First-principles data

crystal; symmetry; system; theory; remark; result
BaPd₂Al₅; Immm; neutral V_{Ba}, 32-atom host supercell; HSE06 hybrid DFT; -; average DOS within approximately ±0.4 eV of the Fermi level 0.323 states/eV per atom
LiSrP; Pnma; -; DFT (PBEsol); -; "S-wave velocity of the polycrystalline material 3.104 km/s; Debye temperature from elastic wave velocities 370.4 K"
Ca₂Ni₃AlSi₄; P4̄m2; Sn_{Al}, 1 in every 4 substituted; r2SCAN meta-GGA; -; ΔE_sub 1.1 eV
BaFe₂Si₂ (100); I4/mmm; film 8.1 angstroms in thickness; r2SCAN meta-GGA; -; film thickness measured between the outermost atomic centers 6.233 angstrom
Ba₂P₇I; P2₁/m; neutral V_{Ba} (next to 1 I and 10 P), supercell size: 40 atoms, reference: pure elements; r2SCAN+D4; doubtful: it includes the strain energy of another functional's geometry; E_f 6.4 eV
Sc₄Ga₃Si; Pmm2; Ge_{Si}, 1 in every 4 substituted; DFT (PBEsol); -; ΔE_sub -0.1 eV
PdCrO4; I41md; (110) surface, 6.7 Å film; HSE06 hybrid DFT; -; computed bandgap 1.6 eV
Sr₂FeO₃; Immm; neutral V_{Fe}, 30-atom host supercell; DFT (PBEsol); doubtful: the cell isn't fully relaxed; "average DOS within approximately ±0.4 eV of the Fermi level 0.278 states/eV per atom; spin polarisation in the vicinity of the Fermi level -64.78 %; total spin magnetic moment of the cell 11.24 Bohr magnetons; largest atomic spin magnetic moment 2.337 Bohr magnetons"